DFT results

Formula & Symmetry & Case & Functional & Remark & Result \\
\hline
CaGe$_2$Rh$_2$ & I4/mmm, no. 139 & - & LAK & not checked against measurements & a-axis ρ₀λ figure of merit in the constant-mean-free-path approximation 21.6 ×10⁻¹⁶ Ω m²; c-axis ρ₀λ figure of merit in the constant-mean-free-path approximation 14.2 ×10⁻¹⁶ Ω m²; direction-averaged ρ₀λ product (constant mean free path approximation) 18.4 ×10⁻¹⁶ Ω m² \\
Al$_3$Ni$_5$ & Cmmm, no. 65 & with the a axis shorter than b & r2SCAN + spin-orbit coupling & not checked against measurements & a-axis ρ₀λ figure of merit in the constant-mean-free-path approximation 10.7 ×10⁻¹⁶ Ω m²; ρλ along the b axis at constant λ 18.4 ×10⁻¹⁶ Ω m²; c-axis ρ₀λ figure of merit in the constant-mean-free-path approximation 11.0 ×10⁻¹⁶ Ω m²; direction-averaged ρ₀λ product (constant mean free path approximation) 12.6 ×10⁻¹⁶ Ω m² \\
Co$_2$Si$_2$Y & I4/mmm, no. 139 & - & DFT (PBEsol) & not checked against measurements & a-axis ρ₀λ figure of merit in the constant-mean-free-path approximation 16.0 ×10⁻¹⁶ Ω m²; c-axis ρ₀λ figure of merit in the constant-mean-free-path approximation 10.8 ×10⁻¹⁶ Ω m²; direction-averaged ρ₀λ product (constant mean free path approximation) 13.8 ×10⁻¹⁶ Ω m² \\
L10 PdZn & P4/mmm, no. 123 & - & HSE06 hybrid DFT & not checked against measurements & a-axis ρ₀λ figure of merit in the constant-mean-free-path approximation 15.0 ×10⁻¹⁶ Ω m²; c-axis ρ₀λ figure of merit in the constant-mean-free-path approximation 7.25 ×10⁻¹⁶ Ω m²; direction-averaged ρ₀λ product (constant mean free path approximation) 11.1 ×10⁻¹⁶ Ω m² \\
nisbite (NiSb$_2$) & - & r2SCAN structure, axes c < a < b & r2SCAN meta-GGA & - & a-axis ρ₀λ figure of merit in the constant-mean-free-path approximation 14.7 ×10⁻¹⁶ Ω m²; ρλ along the b axis at constant λ 17.0 ×10⁻¹⁶ Ω m²; c-axis ρ₀λ figure of merit in the constant-mean-free-path approximation 13.2 ×10⁻¹⁶ Ω m²; ρ×λ figure of merit (constant mean free path, from the isotropic average of the conductivity tensor) 14.8 ×10⁻¹⁶ Ω m² \\
monoclinic S$_3$Ta & - & r2SCAN structure, axes b < a < c & LAK & without dispersion, so weakly bound layers or chains may lie too far apart & ρ×λ figure of merit (constant mean free path, from the isotropic average of the conductivity tensor) 66.8 ×10⁻¹⁶ Ω m² \\
Au$_4$In$_6$K & P-6m2, no. 187 & r2SCAN structure & HSE06 hybrid DFT & - & a-axis ρ₀λ figure of merit in the constant-mean-free-path approximation 21.6 ×10⁻¹⁶ Ω m²; c-axis ρ₀λ figure of merit in the constant-mean-free-path approximation 12.9 ×10⁻¹⁶ Ω m²; ρ×λ figure of merit (constant mean free path, from the isotropic average of the conductivity tensor) 17.7 ×10⁻¹⁶ Ω m² \\
Lu$_7$Te & Cmcm, no. 63 & r2SCAN structure, axes a < b < c & LAK & a lower, magnetic state may exist & a-axis ρ₀λ figure of merit in the constant-mean-free-path approximation 12.0 ×10⁻¹⁶ Ω m²; ρλ along the b axis at constant λ 73.7 ×10⁻¹⁶ Ω m²; c-axis ρ₀λ figure of merit in the constant-mean-free-path approximation 69.8 ×10⁻¹⁶ Ω m²; ρ×λ figure of merit (constant mean free path, from the isotropic average of the conductivity tensor) 26.9 ×10⁻¹⁶ Ω m² \\
B$_4$HfIr$_3$ & P6$_3$/m, no. 176 & r2SCAN structure & LAK & - & a-axis ρ₀λ figure of merit in the constant-mean-free-path approximation 30.2 ×10⁻¹⁶ Ω m²; c-axis ρ₀λ figure of merit in the constant-mean-free-path approximation 12.4 ×10⁻¹⁶ Ω m²; ρ×λ figure of merit (constant mean free path, from the isotropic average of the conductivity tensor) 20.5 ×10⁻¹⁶ Ω m² \\
Be$_{17}$Ta$_2$ & R-3m, no. 166 & r2SCAN structure & DFT (PBEsol) & - & a-axis ρ₀λ figure of merit in the constant-mean-free-path approximation 16.2 ×10⁻¹⁶ Ω m²; c-axis ρ₀λ figure of merit in the constant-mean-free-path approximation 14.3 ×10⁻¹⁶ Ω m²; ρ×λ figure of merit (constant mean free path, from the isotropic average of the conductivity tensor) 15.5 ×10⁻¹⁶ Ω m² \\
LaZn$_4$ & Cmcm, no. 63 & r2SCAN structure, axes c < a < b & r2SCAN meta-GGA & - & a-axis ρ₀λ figure of merit in the constant-mean-free-path approximation 19.5 ×10⁻¹⁶ Ω m²; ρλ along the b axis at constant λ 19.0 ×10⁻¹⁶ Ω m²; c-axis ρ₀λ figure of merit in the constant-mean-free-path approximation 14.0 ×10⁻¹⁶ Ω m²; ρ×λ figure of merit (constant mean free path, from the isotropic average of the conductivity tensor) 17.1 ×10⁻¹⁶ Ω m² \\
BaSe$_3$Ta & P6$_3$/mmc, no. 194 & r2SCAN structure & DFT (PBEsol) & without dispersion, so weakly bound layers or chains may lie too far apart & a-axis ρ₀λ figure of merit in the constant-mean-free-path approximation 58.0 ×10⁻¹⁶ Ω m²; c-axis ρ₀λ figure of merit in the constant-mean-free-path approximation 28.0 ×10⁻¹⁶ Ω m²; ρ×λ figure of merit (constant mean free path, from the isotropic average of the conductivity tensor) 42.7 ×10⁻¹⁶ Ω m² \\
YPb2 & Cmcm & r2SCAN structure, axes c < a < b & r2SCAN + spin-orbit coupling & - & a-axis ρ₀λ figure of merit in the constant-mean-free-path approximation 17.5 ×10⁻¹⁶ Ω m²; ρλ along the b axis at constant λ 22.1 ×10⁻¹⁶ Ω m²; c-axis ρ₀λ figure of merit in the constant-mean-free-path approximation 14.0 ×10⁻¹⁶ Ω m²; ρ×λ figure of merit (constant mean free path, from the isotropic average of the conductivity tensor) 17.3 ×10⁻¹⁶ Ω m² \\
GeNi$_2$ & Pnma, no. 62 & r2SCAN structure, axes b < a < c & HSE06 hybrid DFT & - & a-axis ρ₀λ figure of merit in the constant-mean-free-path approximation 11.3 ×10⁻¹⁶ Ω m²; ρλ along the b axis at constant λ 12.4 ×10⁻¹⁶ Ω m²; c-axis ρ₀λ figure of merit in the constant-mean-free-path approximation 13.9 ×10⁻¹⁶ Ω m²; ρ×λ figure of merit (constant mean free path, from the isotropic average of the conductivity tensor) 12.5 ×10⁻¹⁶ Ω m² \\
MgPd$_2$ & Pnma, no. 62 & r2SCAN structure, axes b < a < c & r2SCAN + spin-orbit coupling & - & a-axis ρ₀λ figure of merit in the constant-mean-free-path approximation 14.6 ×10⁻¹⁶ Ω m²; ρλ along the b axis at constant λ 30.2 ×10⁻¹⁶ Ω m²; c-axis ρ₀λ figure of merit in the constant-mean-free-path approximation 16.3 ×10⁻¹⁶ Ω m²; ρ×λ figure of merit (constant mean free path, from the isotropic average of the conductivity tensor) 18.4 ×10⁻¹⁶ Ω m² \\
half-Heusler MgPdSb & - & - & RPBE & not checked against measurements & ρ₀λ figure of merit in the constant-mean-free-path approximation 11.9 ×10⁻¹⁶ Ω m² \\